trigonal ordered ZnS₀.₅Te₀.₅ (P3m1), under biaxial strain of -1.2% in the (11-20) plane | HISS | volume per atom: 23.5 Å3/atom